Calculations on BaSr5Se3Te3 [Cm] with DSH yield a calculated bandgap energy of 3.08 eV. With DFT-r2SCAN, we obtain for Nb4Rh4Sn3Sb [P-43m, #215] ((111)-plane biaxial strain: -0.5%) (remark: without LO-TO splitting) a maximum zone-center phonon frequency (no LO-TO splitting) of 226 cm-1.